Calculated properties

rev-vdW-DF2 predicts that NH$_{3}$* + I* → NH$_{2}$* + HI* over Mo(110) at an I precoverage of 6.2 per nm² (supercell area of 1.12 nm²) (remark: this method missed its lab check on clean surfaces' barriers; the barrier may be too high, as the path starts above the reactants' lowest state) has an activation barrier from the separately adsorbed reactants of 1.91 eV and a reverse activation barrier from the separately adsorbed products of 0.36 eV.
r2SCAN+rVV10//rev-vdW-DF2 gives the reaction Ru(C2H5)Cp(CO)2* + O* → Ru(C2H5)Cp(CO)* + CO2* on Ru(0001) precovered with 7.5 O per nm² (supercell area of 1.59 nm²) (remark: the same calculation in rev-vdW-DF2 missed its lab check on clean surfaces' barriers; an adsorbed state may be short-lived; the barrier may be far too high, as the path may not begin at the reactant's lowest pose; the barrier may be too low, as DFT didn't follow the whole path) an activation barrier from the separately adsorbed reactants of 1.95 eV.
RPBE//rev-vdW-DF2 predicts that IrF$_{6}$* + B* → IrF$_{5}$* + BF* over Ir(111) at an B precoverage of 21.3 per nm² (supercell area of 1.03 nm²) (remark: the surface itself rearranges; an adsorbed state may be short-lived; the search may have missed a lower arrangement of the layer; the barrier may be too low, as DFT didn't follow the whole path; only an estimate, as no saddle converged) has an activation barrier from the separately adsorbed reactants of 1.70 eV.
rev-vdW-DF2 predicts that the reaction Rh(CH2CHCH2)3* + H* → Rh(CH2CHCH2)2* + CH3CHCH2* on Rh(211) precovered with 11.2 H per nm² (1.78 nm² cell) (remark: this method missed its lab check on clean surfaces' barriers; a lower path, on which other bonds change too, may exist; the barrier may be too low, as DFT didn't follow the whole path) has an activation barrier from the separately adsorbed reactants of 0.58 eV.
optB88-vdW//rev-vdW-DF2 gives the reaction PtF2* + H* → PtF* + HF* on Pt(111) (remark: the same calculation in rev-vdW-DF2 missed its lab check; the path may rise further; only an estimate, as no saddle converged) an activation barrier from the separately adsorbed reactants of 0.17 eV.
optB88-vdW//rev-vdW-DF2 predicts that the reaction HfCpCl3* + H* → HfCl3* + CpH* on Hf/N-terminated HfN(100) (remark: the same calculation in rev-vdW-DF2 missed its lab check; the saddle is only one stage's, and another may be higher; DFT didn't follow the whole path) has an activation barrier from the separately adsorbed reactants of 1.55 eV.
rev-vdW-DF2 predicts that the reaction MoH2Cp2* + H* → MoH2(Cp)* + CpH* on Si-terminated Mo5Si3(110) (remark: this method missed its lab check; the path may rise further; only an estimate, as no saddle converged) has an activation barrier from the separately adsorbed reactants of 1.45 eV.
optB88-vdW//rev-vdW-DF2 predicts that the reaction ZrF$_{2}$* + H* → ZrF* + HF* on Al-terminated D023-ZrAl$_{3}$(110) (remark: the same calculation in rev-vdW-DF2 missed its lab check; the saddle is only one stage's, and another may be higher; DFT didn't follow the whole path) has an activation barrier from the separately adsorbed reactants of 2.41 eV.
RPBE//rev-vdW-DF2 predicts that the reaction MoOCl$_{4}$* + SiCl$_{3}$* → MoOCl$_{3}$* + SiCl$_{4}$* on Mo/Si-terminated tetragonal MoSi$_{2}$(110) has an activation barrier from the separately adsorbed reactants of 0.55 eV.
optB88-vdW//rev-vdW-DF2 gives the reaction Cu(dmap)2* + H* → Cu(dmap)* + Hdmap* on Al-terminated θ-CuAl2(001) precovered with 16.4 H per nm² (1.83 nm² cell, Hdmap: 1-dimethylamino-2-propanol, dmap: 1-dimethylamino-2-propoxide) (remark: the same calculation in rev-vdW-DF2 missed its lab check on clean surfaces' barriers; the surface itself rearranges; a bond is so stretched that an adsorbate may be little more than its pieces; the layer rearranges into a higher form than its reference, and a lower one may exist; an adsorbed state may be short-lived; it may split as it lands; the barrier may be far too high, as the path may not begin at the reactant's lowest pose; may include a further rebuilding of the surface) an activation barrier from the separately adsorbed reactants of 3.55 eV.